{"formula": "tetragonal VMoO₅", "sg": "P4/n", "case": "2D form, 1L nanosheet", "xc": "r2SCAN+rVV10", "ionization potential [eV]": 6.28}
{"formula": "tetradymite-type Sb₂SeTe₂", "case": "2D form, thickness of 3 layers", "xc": "PBEsol+D3(BJ)", "ionization potential [eV]": 4.73}
{"formula": "(11-20) rhombohedral In₂GaAlO₆ surface", "sg": "R-3", "case": "10.5 Å thick film", "xc": "PBE", "ionization potential [eV]": 6.67}
{"formula": "hexagonal MoSeTe", "sg": "P6₃mc", "case": "2D form, thickness of 3 layers", "xc": "PBE+D3(BJ)", "remark": "doubtful", "ionization potential [eV]": 5.44}
{"formula": "ZnTe", "case": "(10-10) film, about 7 Å thick", "xc": "PBEsol", "ionization potential [eV]": 5.22}
{"formula": "(001) monoclinic TiGeO₄ surface", "sg": "P2₁/c", "case": "9.8 Å thick film", "xc": "PBEsol", "ionization potential [eV]": 6.83}
{"formula": "(100) orthorhombic Mg₅SSe₃Te surface", "sg": "Imm2", "case": "6.4 Å thick film", "xc": "AM05", "ionization potential [eV]": 5.12}
{"formula": "(0001) β-Si₃N₄ surface", "case": "5.9 Å thick film", "xc": "WC", "ionization potential [eV]": 6.08}
{"formula": "hexagonal BN", "sg": "P-6m2", "case": "2D form, thickness of 4 layers", "xc": "rSCAN", "remark": "doubtful", "ionization potential [eV]": 6.17}
{"formula": "arsenopyrite (FeAsS)", "case": "(001) surface, 5.3 Å thick film", "xc": "LAK", "remark": "doubtful", "ionization potential [eV]": 5.10}
{"formula": "zinc-blende GaSb", "sg": "F-43m", "case": "(110) surface, 4.3 Å film", "xc": "LDA", "ionization potential [eV]": 4.98, "experimental value": "ionisation energy 4.79 eV (single crystal, (110) face, 1x1 surface)"}
{"formula": "(11-20) trigonal ZnSiN₂ surface", "sg": "P3m1", "case": "4.6 Å thick film", "xc": "PBEsol", "ionization potential [eV]": 5.62}
{"formula": "HfSSe", "case": "sheet", "xc": "PBEsol", "ionization potential [eV]": 5.71}
{"formula": "(001) SOD-MgO surface", "case": "6.6 Å thick film", "xc": "PBE", "ionization potential [eV]": 4.23, "experimental value": "MgO (Fm-3m): ionisation energy 6.7 eV (MIES)"}
{"formula": "(11-20) trigonal Zn₄SSe₂Te surface", "sg": "P3m1", "case": "6.1 Å thick film", "xc": "PBEsol", "ionization potential [eV]": 5.77}
{"formula": "(010) monoclinic Bi₂Sb₂Se₃Te₃ surface", "sg": "Cm", "case": "8.4 Å thick film", "xc": "PBE", "ionization potential [eV]": 5.19}